First-principles data

[rev-vdW-DF2] CH3CH2CH2CH2* dissociation to CH3CH2CH2CH* + H* at the (111) surface of rhodium: r(C···H) of the scissile bond in the transition structure = 1.58 Å, ν_imag of the transition state (magnitude, slab frozen) = 752 cm^-1, q_Bader(ads) at the TS = -0.09 e, ΔE_ZPE‡ for the forward reaction = -0.10 eV
[rev-vdW-DF2] reaction Mo(N(CH3)2)4* → Mo(CH3NCH2)(N(CH3)2)3* + H* on Mo(111): r(C···H) of the scissile bond in the transition structure = 1.52 Å, ν_imag of the transition state (magnitude, slab frozen) = 843 cm^-1, q_Bader(ads) at the TS = -0.99 e, ΔE_ZPE‡ for the forward reaction = -0.22 eV
[rev-vdW-DF2] the reaction Ru(cod)(CO)3* → Ru(cyclo[CCH2CH2CHCHCH2CH2CH])(CO)3* + H* on Ru(0001), cod: 1,5-cyclooctadiene: r(C···H) of the scissile bond in the transition structure = 1.52 Å, ν_imag of the transition state (magnitude, slab frozen) = 525 cm^-1, q_Bader(ads) at the TS = -1.25 e, ΔE_ZPE‡ for the forward reaction = -0.20 eV